DFT results

Task: estimate the PBE+D3 result for fluorite-type Ga2Au (pressure: 10 GPa).
Answer: lowest zone-centre optic mode frequency (negative when imaginary) 167.2 cm⁻¹